formula, symmetry, system, theory, remark, result
VNbC2, P-6m2, "neutral point defect Va_V, 36-atom cell", PBEsol, doubtful, net spin magnetization integrated over the cell 0.001 μB
WMoSe2Te2, P3m1, "point defect Bi_Se (site 1 of 4), 1 in 16", r2SCAN+rVV10, "doubtful: the moment doesn't fit the electron count, so bands are partly filled on this k-mesh", net spin magnetization integrated over the cell 0.626 μB; maximum local spin moment 0.145 μB
In5AlN6, P-4m2, "C substituting for N (site 3 of 3), 8.33% C", PBEsol, "doubtful: the moment doesn't fit the electron count, so bands are partly filled on this k-mesh", net spin magnetization integrated over the cell 0.697 μB; maximum local spin moment 0.172 μB
HfPN3, Amm2, "Ge substituting for P, 1 in 6", HSE06, doubtful, net spin magnetization integrated over the cell 0.000 μB; maximum local spin moment 0.000 μB